decomposition of adsorbed COH to adsorbed CO and adsorbed H on the nitrogen-terminated (10-11) face of ε-TaN
functional: rev-vdW-DF2
length of the breaking O-H bond in the transition state: 1.27 angstrom
magnitude of the imaginary frequency at the transition state in the rigid-slab approximation: 1480 cm^-1
q_Bader(ads) at the TS: -0.86 e
change in forward activation energy on including zero-point energy: -0.13 eV

W2N (ditungsten nitride) (I41/amd, no. 141), randomly distributed N vacancies, 12.0 defects per 100 lattice sites, i.e. 36% of the N sublattice
functional: r2SCAN on PBEsol geometries
approximate W share of the projected DOS at the Fermi level: 97 %
approximate N share of the projected DOS at the Fermi level: 3 %

gas-phase dissociation TaF4(NHMe) → TaF4 + NHMe
functional: r2SCAN-D4//ωB97X-D3(BJ)
remark: not checked against measurements
bond dissociation energy D_0: 3.89 eV

tetragonal (P42/nmc) Hf0.5Zr0.5O2:Lu with Lu at a cation-site fraction of 6.25% and compensating V_O at an O-site fraction of 1.56%, film constrained in plane to the (111) net of the polar phase, biaxially strained by +2%, own lowest-energy orientation, alloy modeled by one Hf15Zr15Lu2O63 SQS
functional: r2SCAN+rVV10
remark: not checked against measurements; the tetragonal cell is distorted, and is tetragonal only on average
ε∞ (mean): 4.83

2nd TS of Si-N scission in SiCN wet etching (etchant HF, water solvent, cluster model Si(CH3)2(NH2)-NHSiH3), 3 further explicit waters, etchant at 1 mol/L, associative path; at this point: H transfer
functional: B3LYP-D4/C-PCM
Si-N bond distance (bond to the leaving group): 1.920 angstrom
magnitude of the imaginary frequency ν‡: 771 cm^-1

gaseous Sc(MeCp)⁺, doublet, cation of: (methylcyclopentadienyl)scandium
functional: ωB97X-D3(BJ)
Sc partial atomic charge (Hirshfeld): 0.88 e
Hirshfeld charge on the MeCp ligand: 0.12 e
spin population (Hirshfeld) of the scandium atom: 0.90
spin population on the MeCp fragment from Hirshfeld analysis: 0.10

substitutional F at the O site in a-InGaZnO with In:Ga:Zn = 1:2:1, O site, d(Ga–O) = 1.88, 1.93, 1.98 Å in the defect-free cell, EF = E_CBM, chemical potentials from ½F2 and ½O2
functional: r²SCAN
remark: a learned potential made the glass; not checked against measurements; one site in one model
formation energy of the defect in the +1 charge state: -1.07 eV

calcium gallium germanide CaGaGe (P63/mmc, no. 194), after r2SCAN structural relaxation
functional: r²SCAN
ballistic conductance per unit area across the (0001) plane: 0.223 ×10¹⁵ S/m²
ballistic conductance per unit area across the (10-10) plane: 0.129 ×10¹⁵ S/m²
ballistic conductance per unit area across the (11-20) plane: 0.125 ×10¹⁵ S/m²
ballistic conductance per unit area across the (10-11) plane: 0.137 ×10¹⁵ S/m²